{"formula": "tetragonal SNF", "sg": "P4̄2₁c, no. 114", "case": "at 2 GPa", "xc": "HSE06+D3(BJ)", "remark": "without LO-TO splitting", "highest phonon wavenumber at q = 0 (without LO–TO splitting) [cm⁻¹]": 1217}
{"formula": "TiWO5", "sg": "Amm2", "xc": "r2SCAN", "remark": "without LO-TO splitting", "highest phonon wavenumber at q = 0 (without LO–TO splitting) [cm⁻¹]": 872}
{"formula": "tetragonal AgZnSbO₄", "sg": "I4̄, no. 82", "xc": "PBEsol", "remark": "without LO-TO splitting", "highest phonon wavenumber at q = 0 (without LO–TO splitting) [cm⁻¹]": 706}
{"formula": "CuHg2GaTe4", "sg": "Cm", "case": "on the lattice of CuHg2InTe4", "xc": "MACE-MPA-0 (machine-learned potential)", "remark": "without LO-TO splitting", "highest phonon wavenumber at q = 0 (without LO–TO splitting) [cm⁻¹]": 162}
{"formula": "hexagonal BaPt₃Ge₂", "sg": "P6/mmm, no. 191", "xc": "PET-OMat-S (machine-learned potential)", "remark": "doubtful: it relaxed to a cell whose proportions differ from the given one's by over 8%; without LO-TO splitting", "highest phonon wavenumber at q = 0 (without LO–TO splitting) [cm⁻¹]": 179}
{"formula": "tetragonal Hf₂SiPTe₂", "sg": "P4̄m2, no. 115", "xc": "HSE06+D3(BJ)", "remark": "without LO-TO splitting", "highest phonon wavenumber at q = 0 (without LO–TO splitting) [cm⁻¹]": 388}
{"formula": "hexagonal Ta₃Te₄", "sg": "P6₃/m, no. 176", "xc": "PBEsol", "remark": "without LO-TO splitting", "highest phonon wavenumber at q = 0 (without LO–TO splitting) [cm⁻¹]": 207}
{"formula": "tetragonal CsZn₄BiAs₂", "sg": "P4/mmm, no. 123", "case": "at 1 GPa", "xc": "PBEsol", "remark": "without LO-TO splitting", "highest phonon wavenumber at q = 0 (without LO–TO splitting) [cm⁻¹]": 213}
{"formula": "rhombohedral SrAuZnGa", "sg": "R3m, no. 160", "xc": "BEEF-vdW", "remark": "without LO-TO splitting", "highest phonon wavenumber at q = 0 (without LO–TO splitting) [cm⁻¹]": 158}
{"formula": "trigonal HfAs₂O₆F₂", "sg": "P3̄m1, no. 164", "case": "on the lattice of HfP2O6F2", "xc": "HSE06+D3", "remark": "doubtful: two programs disagree under rVV10; without LO-TO splitting", "highest phonon wavenumber at q = 0 (without LO–TO splitting) [cm⁻¹]": 1134}
{"formula": "InB2NSb2", "sg": "Cm", "xc": "r2SCAN", "remark": "without LO-TO splitting", "highest phonon wavenumber at q = 0 (without LO–TO splitting) [cm⁻¹]": 943}
{"formula": "tetragonal HfSiS₄", "sg": "I4₁/amd, no. 141", "xc": "PBEsol", "remark": "without LO-TO splitting", "highest phonon wavenumber at q = 0 (without LO–TO splitting) [cm⁻¹]": 579}